PbZnS2 (space group No. 166) was studied in HSE06, where its volume equals 21.1 Å³/atom.

Ca2SnTe3 (space group No. 71) (+1% strain applied along the [010] axis) was studied in r2SCAN, where its volume equals 33.0 Å³/atom.